According to MACE-MPA-0 (machine-learned potential), PdCoGe2 (space group Pmm2) has a bulk modulus K of 124 GPa.